At the r2SCAN+rVV10 level, a free-standing (112) film of 8 cation layers cut from tetragonal (P42/nmc) HfO2 (indexed on a 3.6 × 3.6 × 5.2 Å cell, with 3 × (O added as a peroxide) on each face per 36 Å² cell) (remark: not checked against measurements; it may have no barrier to the lower form; only metastable; the k-mesh can miss a band edge) shows an ionization energy averaged over both surfaces of 7.29 eV, an E_vac − E_CBM averaged over both faces of 4.14 eV and a theoretical Eg (counting any surface states) of 3.14 eV.
According to HSE06 on r2SCAN+rVV10 geometries, an m-Hf₀.₅Zr₀.₅O₂ (001) slab in vacuum (P21/c, 4 cation layers) (Hf and Zr in alternate planes, in-plane lattice relaxed, with areas as cut, bare) (remark: not checked against measurements; the film left that phase as it relaxed, and what it became depends on the search; the k-mesh can miss a band edge) has an ionization energy averaged over both surfaces of 9.20 eV, an E_vac − E_CBM averaged over both faces of 3.12 eV and a theoretical Eg (counting any surface states) of 6.08 eV.
According to one-shot HSE06 on r2SCAN+rVV10 orbitals and geometries, a free-standing (011) film of 10 cation layers cut from monoclinic (P21/c) ZrO2 (bare) (remark: not checked against measurements; the k-mesh can miss a band edge) has an ionization energy averaged over both surfaces of 7.05 eV, an E_vac − E_CBM averaged over both faces of 1.68 eV and a theoretical Eg (counting any surface states) of 5.37 eV.